Simulation summary

Formula	Case	Functional	Result
MoF6 + Ga(CH3)3 → Mo(CH3)F5 + Ga(CH3)2F ligand-exchange transition state in the gas phase	singlet path	ωB97X-V	length of the developing gallium–fluorine bond 2.12 Å; Mayer bond index for the forming Ga-F bond 0.18
prereaction complex for gas-phase formation of GaCl2F and HF from GaClF2 and HCl by protonolysis	singlet	ωB97X-D3(BJ)	Ga–F distance (bond broken in the reaction) 1.76 Å; Mayer bond order of the Ga–F bond broken in the reaction 0.95; H–Cl distance (bond broken in the reaction) 1.29 Å; Mayer bond order of the H–Cl bond broken in the reaction 0.94; d(Ga–Cl) for the bond formed by the reaction 2.54 Å; Mayer bond order for the gallium–chlorine bond established in the course of the reaction 0.34